Calculated properties

Nb₅Se₄ (I4/m); HSE06; enthalpy of formation: -0.85 eV atom⁻¹
W₂Ru₂Cu₃Ni (Cm); MACE-MPA-0 (machine-learned potential); enthalpy of formation: 0.19 eV atom⁻¹
Ba₂VO₃H (Immm); r²SCAN+rVV10; enthalpy of formation: -2.48 eV atom⁻¹
GdScGa (I4/mmm); PET-OMat-S (machine-learned potential); enthalpy of formation: -0.45 eV atom⁻¹
Ag₂ZnSnS₃Te (Cm), Cm ordering, 50% unlike pairs; LDA (remark: doubtful: it includes the strain energy of another functional's geometry); enthalpy of formation: -0.29 eV atom⁻¹
Ti4Fe5Ga (P4/mmm); HSE06 (remark: doubtful: it includes the strain energy of another functional's geometry); enthalpy of formation: 0.06 eV atom⁻¹
Y₂TiCu₆ (P6/mmm); PBEsol; enthalpy of formation: -0.08 eV atom⁻¹
wurtzite magnesium monosulfide (P6₃mc), initial structure: wurtzite; vdW-DF3-opt2; enthalpy of formation: -1.58 eV atom⁻¹; vs measured: MgS (Fm-3m): formation enthalpy = -347 kJ/mol (298 K)